Simulation summary

Ti2VSi3 (#38), -1% biaxial strain in the (010) plane by LDA -> density of electronic states g(E) within roughly 0.2 eV on either side of the Fermi level 0.653 states/eV per atom, strain energy E_s 1.915 meV per atom, half-trace of the in-plane stress tensor (compression negative) -2.279 GPa